Simulation summary

Mg2Fe3GeSi2N8 (P-4) by r2SCAN -> density 4.33 g/cm³, energy above competing phases 80 meV/atom, cohesive energy 4.99 eV/atom, states at Fermi level 0.45 per eV per atom
Suzuki-phase MgNa6Br8 by a fit to the RPA's screening (on r2SCAN's bands) -> inverse range of the screening 1.17 Å⁻¹
SnLaNa (F-43m, #216) by r2SCAN -> formation energy -0.53 eV per atom
CaIrSi2P (I4mm), (103) surface by PBEsol -> surface energy 1.33 J/m²
Pt2Ga2O7 (C2/m) by HSE06 -> calculated band gap 2.77 eV
PbBiZrNbO7 (P41), (100) surface by r2SCAN -> surface energy 0.72 J/m²
CaSiTeO6 (P-6c2), (0001) surface by r2SCAN -> surface energy 1.14 J/m²
ThBiNSe2 (P4/nmm, #129), temperature: 300 by Boltzmann equation in PET-MAD, on a structure that the potential relaxed and DFT didn't -> share of the lattice thermal conductivity that is tunnelling between modes at 300 K by the Boltzmann equation in a learned potential 5.65 %, share of the heat-carrying phonons' scattering that is by four-phonon collisions at 300 K by the Boltzmann equation in a learned potential 8.5 %, free path beyond which half of the heat is carried at 300 K by the Boltzmann equation in a learned potential 7.0 nm, lattice thermal conductivity along a at 300 K by the Boltzmann equation in a learned potential 4.92 W/(m K), lattice thermal conductivity along b at 300 K by the Boltzmann equation in a learned potential 4.92 W/(m K), lattice thermal conductivity along c at 300 K by the Boltzmann equation in a learned potential 0.57 W/(m K)
K2CuVSe2S2 (Fdd2) by Slack's formula on r2SCAN's elastic constants -> lattice thermal conductivity at 300 K by Slack's formula 0.8 W/(m K)
CdZnSbAs (Pca21) by strained cells' levels (r2SCAN, without spin-orbit coupling) -> holes' deformation potential 1.7 eV
rhodium vanadate (RhVO4) (P2/c, #13), non-spin-polarized by r2SCAN+U -> volume 9.9 Å³ per atom
Sc2O3 (R-3c), temperature: 900, bands: hse06, carriers: electrons, doping: 19 by strained cells' stresses (r2SCAN) -> longitudinal modulus, as AMSET was given it 308 GPa
TaHf3C4 (Pm-3m, #221) by r2SCAN -> formation energy -1.00 eV per atom
Hf3Ti (P-6m2), start: r²SCAN by G0W0@r2SCAN -> lifetime of electrons at 2 eV by G0W0 3.7 fs, inelastic mean free path of electrons at 2 eV by G0W0 0.8 nm, lifetime of holes at 2 eV by G0W0 3.1 fs, inelastic mean free path of holes at 2 eV by G0W0 0.9 nm, inelastic mean free path of electrons at 5 eV by G0W0 0.2 nm
terbium diantimonide (TbSb2) (Cmce, #64) by r2SCAN+rVV10 (remark: 4f moments left out) -> magnetic moment 0.00 μB per atom
SiO(SeO3) (Pnma) by r2SCAN+rVV10 -> magnetic moment 0.00 μB per atom